DFT results

At the BLYP level, Mn3Sn2 in Pnma (+5.4% shear strain between [100] and [010]) shows a calculated band gap E_g of 0.00 eV.

At the PET-OMat-S (machine-learned potential) level, InCuNi₂ in #225 shows an average volume per atom of 13.3 Å³ per atom.

According to r2SCAN+SOC, Hf4AuGeC2 in P-6m2 has a ΔE_f of -0.88 eV per atom.

At the PBEsol level, WTaSi in #189 shows an average volume per atom of 15.1 Å³ per atom.

According to r2SCAN+D4, C₅H₁₀N₂Te₂ in #15 (at 2 GPa) (remark: doubtful: the cell isn't fully relaxed) has a hole conductivity effective mass (directional harmonic mean) of 0.833 m₀.

At the TASK level, VMg₃O₄ in #65 (remark: doubtful) shows an electron effective mass of 1.69 m₀.

According to EV93, In2Ga2SSe3 in Pm (-3.6% biaxial strain in the (001) plane) has a hole conductivity effective mass (directional harmonic mean) of 0.486 m₀.

At the optB88-vdW level, Cu₄Ni in #84 (at 4 GPa) shows a DOS within ~0.4 eV of E_F of 0.482 states/eV per atom.

According to RPA@r2SCAN, Li₃N in #63 has a ΔE_f of -0.44 eV per atom. Experiment gives Li3N (P6/mmm) a formation enthalpy of -164.6 kJ/mol (298 K).

According to GAM, WZnO₄ in #13 (+2% biaxial strain in the (010) plane, other dimensions held) (remark: doubtful) has a hole conductivity effective mass (directional harmonic mean) of 2.271 m₀.

According to GW (G0W0@HSE06), ZnBa₂O₃ in #71 (+2% uniaxial strain along [100]) has a calculated lowest direct bandgap of 2.254 eV.

According to r2SCAN, In2Al4As5P in P3m1 (on the lattice of Ga2Al4As5P) has an incompressibility of 97 GPa.

According to optPBE-vdW, Hf₄CN₂ in #1 (P1 order with 25% unlike pairs) (remark: doubtful: it includes the strain energy of another functional's geometry) has a total energy with respect to the C2/m-ordered phase of -21.59 meV atom⁻¹.

At the rev-vdW-DF2 level, CrO₂Cl₂ in #4 (at 0.5 GPa) shows a calculated lowest direct bandgap of 2.139 eV.

According to MVS, BeCd₃SeTe₃ in #156 has a hole conductivity effective mass (directional harmonic mean) of 0.449 m₀.

At the HSE06 level, IrLi₅O₄ in #12 shows a calculated band gap E_g of 1.49 eV.

According to SevenNet-0+D3(BJ) (machine-learned potential), C₁₆H₄F₆P₂S₂ in #2 has a Voigt–Reuss–Hill shear modulus of 6.91 GPa, an aggregate Young's modulus Y (VRH) of 18.29 GPa and a Poisson's ratio ν_H in the Hill approximation of 0.323.

According to PBEsol, ordered Si₂Se₂.₅S₀.₅ in #12 has a cell parameter a of 15.67 angstrom, a lattice parameter b of 3.505 angstrom, a c lattice constant of 7.414 angstrom, a theoretical density of 4.497 g/cm³, an average nearest-neighbor distance of 2.462 angstrom and a lattice parameter β (conventional cell) of 102.1 deg.

At the PBEsol level, Pt₁₄CrV in #44 shows a ΔE_f of -0.12 eV per atom.

At the r2SCAN level, Tl6Fe2O5 in Cm (on the lattice of K6Fe2O5) shows a calculated lowest direct bandgap of 0.289 eV.

At the PBEsol+DMFT level, MgMnCu4Cd2 in P4/mmm shows a highest long-lived on-site d-electron moment in the paramagnetic (PM) phase of 3.523 μ_B and a maximum short-time (τ = 0) d-shell moment of 3.639 μ_B.

At the vdW-DF2 level, PdRu6Sn4 in P3m1 (remark: doubtful) shows an average volume per atom of 18.8 Å³ per atom.

According to OFR2, AuPd₂Ta in #166 has an average volume per atom of 16.0 Å³ per atom.

According to mTASK, ZrMo2Se8 in P-3m1 has a calculated lowest direct bandgap of 0.757 eV.